Simulation summary

Task: estimate the HSE06 result for Mg4Te3Se (space group Pm-3m).
Answer: median of the energy distribution of optical transitions 5.464 eV and ΔH_mix relative to MgSe (Fm-3m) and MgTe (Fm-3m) 40.05 meV atom⁻¹

Q: What does r2SCAN give for monoclinic CaAl2O4 (space group P21/m, no. 11)?
A: The median of the energy distribution of optical transitions is 12.94 eV.

Task: estimate the PBEsol result for Zn2GeO4 (space group I-42d).
Answer: median of the energy distribution of optical transitions 8.819 eV

Task: estimate the BEEF-vdW result for monoclinic AgScO2 (space group C2/m, no. 12).
Answer: median of the energy distribution of optical transitions 5.358 eV

Task: estimate the r2SCAN+rVV10 result for monoclinic Sn11Si (space group C2, no. 5).
Answer: median of the energy distribution of optical transitions 1.833 eV

Q: What does r2SCAN+D3(BJ) give for rhombohedral BSe (space group R-3m, no. 166)?
A: The median of the energy distribution of optical transitions is 6.426 eV.

Q: What does HSE06 give for orthorhombic Ga2GeO5 (space group Pnnm, no. 58)?
A: The median of the energy distribution of optical transitions is 12.26 eV.

Task: estimate the GW (G0W0@r2SCAN) result for BaLaCuS3 (space group Cmcm).
Answer: median of the energy distribution of optical transitions 6.455 eV

Task: estimate the PBEsol result for orthorhombic YAgZrS4 (space group Imma, no. 74).
Answer: median of the energy distribution of optical transitions 3.530 eV and hole eff. mass (directional harmonic avg.) 0.346 m_e

Q: What does r2SCAN give for Ba2Lu2CuAgS6 (space group Amm2)?
A: The median of the energy distribution of optical transitions is 6.089 eV.

Q: What does SCAN0 give for monoclinic Ir2As2TeSe (space group P21, no. 4)?
A: The median of the energy distribution of optical transitions is 5.577 eV.

Q: What does DD-RSH-CAM give for zinc-blende ScN?
A: The median of the energy distribution of optical transitions is 7.516 eV.

Q: What does TASK give for Ba2MgH6 (space group P-3m1)?
A: The median of the energy distribution of optical transitions is 8.038 eV.

Task: estimate the PBEsol result for monoclinic CaH4SeO6 (space group C2/c, no. 15).
Answer: median of the energy distribution of optical transitions 9.906 eV

Q: What does B1WC give for Zn3CdSe4 (space group Amm2)?
A: The median of the energy distribution of optical transitions is 6.085 eV.

Task: estimate the HSEsol result for monoclinic In2Ga2Te3S3 (space group Cm, no. 8).
Answer: median of the energy distribution of optical transitions 4.886 eV

Q: What does r2SCAN+rVV10 give for triclinic In4Sn3O12 (space group P1, no. 1)?
A: The median of the energy distribution of optical transitions is 8.782 eV.

Q: What does mBJ give for benitoite-type BaSi4O9?
A: The median of the energy distribution of optical transitions is 15.69 eV.

Q: What does PBEsol give for Cs2LiAgCl4 (space group P4mm)?
A: The median of the energy distribution of optical transitions is 9.135 eV.

Task: estimate the evGW0@PBEsol result for BaIn2O4 (space group P21/m).
Answer: median of the energy distribution of optical transitions 9.728 eV

Task: estimate the TASK result for In incorporated on the Ga sublattice (In_Ga) (site 3 of 3) in trigonal Ga5AlN5As (space group P3, no. 143) (dopant: In, 20%).
Answer: median of the energy distribution of optical transitions 7.415 eV

Q: What does PBEsol give for tetragonal Ca4GeTe5 (space group I4/mmm, no. 139)?
A: The median of the energy distribution of optical transitions is 3.359 eV.

Task: estimate the r2SCAN result for neutral antisite Ga on the Al sublattice (Ga_Al) (site 2 of 3) in tetragonal GaAl5As6 (space group P-4m2, no. 115) (48-atom supercell).
Answer: median of the energy distribution of optical transitions 4.806 eV

Q: What does r2SCAN give for orthorhombic CuAg3TiTe4 (space group I222, no. 23)?
A: The median of the energy distribution of optical transitions is 3.112 eV and the ΔH_mix relative to Cu4TiTe4 (I-42m) and Ag4TiTe4 (I-42m) is -12.03 meV atom⁻¹.